First-principles data

Formula & Space group & Method & Volume [Å³/atom] \\
\hline
PdZrCa$_2$O$_6$ & Fm$\bar{3}$m, no. 225 & DFT-LDA & 12 \\
ordered PbMg$_{0.5}$Hg$_{0.5}$S$_2$ & Pmm2, no. 25 & SevenNet-0 (machine-learned potential) & 24 \\